Computed values

tantalum tin carbide Ta₃SnC₄ (Pm)
functional: DFT (PBEsol)
electronic DOS in a window of about ±0.2 eV centered on the Fermi energy: 0.463 states/eV per atom

niobium carbide Nb₄C₅ (I4/m)
functional: r2SCAN-L
electronic DOS in a window of about ±0.2 eV centered on the Fermi energy: 0.404 states/eV per atom

calcium rhodium selenide CaRhSe₃ (Cmcm), +1% biaxial strain parallel to (001)
functional: DFT (PBEsol)
electronic DOS in a window of about ±0.2 eV centered on the Fermi energy: 0.489 states/eV per atom
strain energy Es: 1.572 meV per atom
mean in-plane stress σ∥ (positive = tensile): 1.237 GPa

intermetallic Hf₄Al₃ (P6/mmm), (0001) in-plane biaxial strain of +4.5%, no out-of-plane cell relaxation
functional: DFT (PBEsol)
electronic DOS in a window of about ±0.2 eV centered on the Fermi energy: 0.427 states/eV per atom
strain energy Es: 66.23 meV per atom
mean in-plane stress σ∥ (positive = tensile): 11.46 GPa

NbO₂ (niobium dioxide) (I4₁/amd), +1.5% biaxial strain parallel to (001)
functional: DFT-LDA
electronic DOS in a window of about ±0.2 eV centered on the Fermi energy: 0.283 states/eV per atom

Ir2Pt (P-3m1)
functional: r2SCAN meta-GGA
electronic DOS in a window of about ±0.2 eV centered on the Fermi energy: 1.111 states/eV per atom
average Fermi velocity: 4.911 10⁵ m/s
G_Hill: 155.8 GPa
Young's modulus (Voigt–Reuss–Hill average): 403.2 GPa
second-order elastic constant C11: 554.5 GPa
second-order elastic constant C12: 229.9 GPa

intermetallic Y₃PdAg₂ (P4/mmm), at the lattice parameters of Y₃PdZn₂
functional: r2SCAN meta-GGA
electronic DOS in a window of about ±0.2 eV centered on the Fermi energy: 0.668 states/eV per atom

Co3PdNi4 (C2/m), at 10 GPa
functional: r2SCAN meta-GGA
electronic DOS in a window of about ±0.2 eV centered on the Fermi energy: 0.844 states/eV per atom
spin polarisation of the electronic states near the Fermi level: -70.20 %
maximum spin magnetic moment on a single atom: 1.922 μ_B

lead mercury sulfide PbHgS₂ (P4/mmm)
functional: r2SCAN+SOC
electronic DOS in a window of about ±0.2 eV centered on the Fermi energy: 0.212 states/eV per atom
average Fermi velocity: 7.154 10⁵ m/s

lanthanum tin lead germanide La₄SnPbGe₄ (P4/m)
functional: r2SCAN meta-GGA
electronic DOS in a window of about ±0.2 eV centered on the Fermi energy: 0.435 states/eV per atom

lanthanum ruthenium tin silicide LaRuSnSi (P2₁/m)
functional: DFT-LDA
electronic DOS in a window of about ±0.2 eV centered on the Fermi energy: 0.389 states/eV per atom

silver copper phosphide AgCu₅P (P4/mmm)
functional: WC
electronic DOS in a window of about ±0.2 eV centered on the Fermi energy: 0.337 states/eV per atom